Calculated properties

- InGa₂Se₂S (Cm), sheet, 1L: PBE+D3(BJ) hole mass (harmonic mean over directions) 2.556 m_e
- cadmium(II) iodide (R3m), sheet, 2L: r²SCAN+rVV10 hole mass (harmonic mean over directions) 0.637 m_e
- ZrTi₂Si₃O₁₂ (P1): GGA-PBEsol (remark: doubtful) hole mass (harmonic mean over directions) 3.106 m_e
- YInSi₂O₇ (C2): r2SCAN meta-GGA hole mass (harmonic mean over directions) 2.436 m_e
- ZrGe₂Si₃O₁₂ (P1): GGA-PBEsol (remark: doubtful) hole mass (harmonic mean over directions) 8.006 m_e
- boron nitride (P6̄m2), sheet, 3L: non-SCC DFTB+LJ (tight binding) hole mass (harmonic mean over directions) 0.653 m_e
- MgCdCaO₃ (C2/m): PBEsol+D3(BJ) (remark: doubtful) hole mass (harmonic mean over directions) 2.937 m_e
- In₂AlGaO₆ (R3): r²SCAN+D3(BJ) (remark: doubtful) hole mass (harmonic mean over directions) 1.877 m_e
- In₉Al₂GaN₁₂ (P31m): DFT-LDA (remark: doubtful: the gap is so narrow that the bands may be inverted) hole mass (harmonic mean over directions) 0.123 m_e
- 3R-MoSe2 (R3m), sheet, 3 layers: PBE+D3(BJ) hole mass (harmonic mean over directions) 0.949 m_e
- SnSi₅C₆ (Pm): GGA-PBEsol hole mass (harmonic mean over directions) 0.555 m_e
- Li₄Cd₂SiGeO₈ (C2): PBE+D3 (remark: doubtful) hole mass (harmonic mean over directions) 2.754 m_e
- Pb₆Te₂SSe₃ (Cm): revTPSS (remark: doubtful: the gap is so narrow that the bands may be inverted) hole mass (harmonic mean over directions) 0.406 m_e
- Li₄Sc₂BiSbS₈ (P1̄): LAK hole mass (harmonic mean over directions) 0.509 m_e
- In₃Al₂GaSe₆, sheet: GGA-PBE hole mass (harmonic mean over directions) 2.716 m_e
- NaSbN₂ (I4̄2d): GGA-PBEsol hole mass (harmonic mean over directions) 0.485 m_e, shear modulus (Hill average) 31.57 GPa, Young's modulus (Hill average) 81.71 GPa, elastic constant C11 145.3 GPa, elastic constant C12 35.68 GPa, elastic constant C13 55.47 GPa